* Sc3Sb2 in R-3m: OFR2 mean atomic volume 25 Å³ per atom
* LaGa6Al in P4/mmm: r2SCAN+SOC mean atomic volume 20 Å³ per atom